Computed values

| crystal | space group | system | functional | remark | result |
|---|---|---|---|---|---|
| cubic perovskite KBiO3 | - | - | PBE+D3(BJ) | - | Poisson's ratio (Hill) 0.186; longitudinal wave speed cL in a polycrystal 5.266 km s⁻¹; vt (polycrystal) 3.269 km s⁻¹; θD^el 427.5 K |
| Li2TaNbO6 | R3, No. 146 | - | WC | - | heat of formation -2.85 eV per atom |
| HfTiO4(0 0 1) slab | P2/c, No. 13 | 10.1 Å film | r²SCAN | doubtful: it includes the strain energy of another functional's geometry | specific surface energy 1.25 J/m2 |
| PdSe2 | Pa-3 | Au substituting for Pd, 1 in 8 | r²SCAN | - | substitution energy 1.03 eV |
| wulfenite (PbMoO4) | I41/a | - | GGA-PBE | - | electron effective mass m* 1.01 m_0 |
| BiSbSe2Te | - | Cl atom occupying a Te lattice site (ClTe) in a sheet, 1 in 7 | LDA | doubtful: it includes the strain energy of another functional's geometry | substitution energy -0.41 eV |
| BiSb3Se2Te4 | Cm, No. 8 | ultrathin sheet, 2 layers | PBE+D3(BJ) | - | electron affinity (EA) 4.42 eV |
| PbSnSe2Te | R3m | neutral Pb vacancy, 35-atom cell | LDA | - | density of states within about 0.4 eV of the Fermi energy 0.501 states/eV per atom |
| NbW2MoS8 | P3m1 | In substituting for W (site 1 of 2), 1 in 6 | vdW-DF-C09 | - | density of states within about 0.4 eV of the Fermi energy 0.289 states/eV per atom |
| SiSSe | P3m1 | sheet, 2 layers | LDA | - | hole effective mass mh* harmonically averaged over directions 0.381 m_0 |
| orthorhombic ZnGeN2(1 0 0) slab | Pna21, No. 33 | 8.3 Å film | GGA-PBE | - | ionization potential (IP) 5.51 eV |
| VNbO4(1 0 0) slab | I-4m2, No. 119 | 5.8 Å film | GGA-PBEsol | - | specific surface energy 0.81 J/m2 |